Calculations on CH3-precovered (5.9 nm⁻²), Si-terminated Mo3Si(110) with adsorbed MoF5 (cell cross-section 1.35 nm^2) with r²SCAN+rVV10//rev-vdW-DF2 (remark: the same calculation in rev-vdW-DF2 missed its lab check on clean surfaces; the layer rearranges into a higher form than its reference, and a lower one may exist; an adsorbed state may be short-lived) yield an E_ads − E_ads(clean surface), positive if weaker of 0.61 eV. With r²SCAN+rVV10, we obtain for initially bare CoSi2(111), ending in a Si-Co-Si trilayer, after adsorbing 3.6 Cl per nm² (1.10 nm² cell) (remark: from a provisional projection) an average ICOHP of the Cl-Si bonds for added Cl coordinated to 1 Si of -6.95 eV and a mean ICOBI per Cl–Si bond, added Cl with 1 Si neighbours of 0.85.